LiInBr2I2 (P2/m, monoclinic), +1% biaxial strain in the (100) plane | PBE+D3(BJ) | energy relative to the unstrained cell 0.759 meV/atom | mean in-plane stress, positive in tension 0.452 GPa
MgCd2ZnO4 (Pm, monoclinic), +3.6% biaxial strain in the (001) plane | DFT-PBEsol | energy relative to the unstrained cell 11.00 meV/atom | mean in-plane stress, positive in tension 3.819 GPa
In2NP (P3m1), +1.6% biaxial strain in the (10-10) plane, other dimensions held | PET-OMat-S (machine-learned potential) | energy relative to the unstrained cell 5.872 meV/atom | mean in-plane stress, positive in tension 2.740 GPa
Ba5In4S7Te4 (Imm2, orthorhombic), +2% biaxial strain in the (001) plane, other dimensions held | DFT-PBEsol | energy relative to the unstrained cell 6.087 meV/atom | mean in-plane stress, positive in tension 1.584 GPa
MnFe2Pd2Ni7 (Pmm2, orthorhombic), -1.6% uniaxial strain along [010] | SevenNet-l3i5 (machine-learned potential) | energy relative to the unstrained cell 1.187 meV/atom | uniaxial stress, positive in tension -1.942 GPa
CsSrCl3 (Cmcm, orthorhombic), +1.5% biaxial strain in the (100) plane | SevenNet-l3i5+D3(BJ) (machine-learned potential) | energy relative to the unstrained cell 1.996 meV/atom | mean in-plane stress, positive in tension 0.615 GPa
tetragonal chalcocite (Cu2S), +0.5% uniaxial strain along [110] | r2SCAN+D3(BJ)-ATM | energy relative to the unstrained cell 0.085 meV/atom | uniaxial stress, positive in tension 0.383 GPa
YSc3AlN5 (Cm, monoclinic), +1% biaxial strain in the (010) plane | DFT-PBEsol | energy relative to the unstrained cell 2.331 meV/atom | mean in-plane stress, positive in tension 3.571 GPa
ordered Ga0.125Al0.875As (P-4m2, tetragonal), +2% biaxial strain in the (001) plane | DFT-r2SCAN | energy relative to the unstrained cell 6.581 meV/atom | mean in-plane stress, positive in tension 2.255 GPa
TiVGeSi3 (C2, monoclinic), -3.6% uniaxial strain along [100], other dimensions held | SevenNet-l3i5 (machine-learned potential) | energy relative to the unstrained cell 14.69 meV/atom | uniaxial stress, positive in tension -9.939 GPa
AuCuSn8 (C222, orthorhombic), -1.2% biaxial strain in the (100) plane | SevenNet-l3i5 (machine-learned potential) | energy relative to the unstrained cell 1.163 meV/atom | mean in-plane stress, positive in tension -0.616 GPa
Sn4S7Te (R3m), -1% biaxial strain in the (0001) plane | DFT-PBEsol | energy relative to the unstrained cell 1.506 meV/atom | mean in-plane stress, positive in tension -0.833 GPa
Ga5As4Sb (Cm), +4.5% uniaxial strain along [010], other dimensions held | GFN1-xTB (tight binding) | energy relative to the unstrained cell 13.77 meV/atom | uniaxial stress, positive in tension 3.738 GPa
GeSi2N4 (Pm, monoclinic), -0.8% uniaxial strain along [100] | GFN1-xTB (tight binding) | energy relative to the unstrained cell 0.352 meV/atom | uniaxial stress, positive in tension -1.196 GPa
HfTiNbN3 (P-3m1, trigonal), +3% uniaxial strain along [0001], other dimensions held | PET-OMat-S (machine-learned potential) | energy relative to the unstrained cell 11.57 meV/atom | uniaxial stress, positive in tension 11.29 GPa
AlIn2Ga3As6 (P31m, trigonal), +3% shear strain between [11-20] and [0001] | DFT-PBEsol | energy relative to the unstrained cell 1.887 meV/atom | shear stress 0.822 GPa